compound; case; method; remark; binding energy (positive if bound) relative to interstitial H 5.3 Å into the amorphous HfO2 (Fermi level at the VBM of monolayer WSe2) [eV]; binding energy (positive if bound) relative to interstitial H 5.3 Å into the amorphous HfO2 (Fermi level at mid-gap of monolayer WSe2) [eV]; binding energy (positive if bound) relative to interstitial H 5.3 Å into the amorphous HfO2 (Fermi level at the CBM of monolayer WSe2) [eV]
an O dangling bond (backed by two Hf) with added H near the interface of amorphous HfO2 on monolayer WSe2; 1.4 Å into the amorphous HfO2 from interface 2; r²SCAN+rVV10; "one site in one model; a lower structure may be missing; not checked against measurements"; 0.81; 0.81; 0.56